Calculated properties

* Sc₂Au (P6̄2m, no. 189): DFT (r2SCAN) states at the Fermi level 0.56 per eV per atom
* Pt₂CuSi₄ (R3̄m, no. 166): DFT (r2SCAN) colour CIELAB (L*) 79, colour CIELAB (a*) -1, colour CIELAB (b*) 5, colour CIELAB (C*) 5
* RbLaBe₂F₈ (R3̄, no. 148): DFT (r2SCAN) mean Bader charge (Rb) 0.92 e, mean Bader charge (La) 2.43 e, mean Bader charge (Be) 1.78 e, mean Bader charge (F) -0.86 e
* La₃Ga₂ (P4/mbm, no. 127): DFT (r2SCAN) unscreened plasma energy of free electrons 3.00 eV, least unscreened plasma energy over polarisations 2.30 eV, lowest plasmon 11.60 eV, plasmonic quality −ε1/ε2 at 633 nm 0.31, sunlight absorbed by an opaque piece 39 %, daylight through a 10 nm film 30 %